With DFT (r2SCAN), we obtain for 4H-germanium (space group P6₃/mmc, no. 194) a lattice contribution to the thermal conductivity along a at 300 K (Boltzmann transport, r2SCAN functional) of 46.42 W/mK, a lattice contribution to the thermal conductivity along b at 300 K (Boltzmann transport, r2SCAN meta-GGA) of 46.42 W/mK, a phonon thermal conductivity along the c axis at 300 K from r2SCAN Boltzmann transport calculations of 38.93 W/mK, a phonon MFP at 50% of cumulative κ_L at 300 K from the Boltzmann transport equation with r2SCAN of 231.3 nm, a directionally averaged lattice thermal conductivity κ_l at 300 K for a monoisotopic composition (Peierls–Boltzmann equation, r2SCAN) of 49.67 W/mK and a relative weight of four-phonon processes in the scattering of heat-conducting phonons at 300 K (r2SCAN Boltzmann transport) of 7.3 %. Experiment gives Ge (Fd-3m) a thermal conductivity of 59.9 W/(m K) (300 K, high-purity) and a thermal conductivity of 59 W/(m K) (300 K).